First-principles data

Within TM, the (110) surface plane of PtZnIn (space group F-43m, No. 216) (d_slab = 10.9 Å) (remark: doubtful: it includes the strain energy of another functional's geometry) is found to have a surface energy of 1.17 J m-2.